Computed values

DFT-PBEsol run on AsSO3F (P21/m) finished: mean distance d_avg of the 7 nearest atoms from the As site = 2.397 Å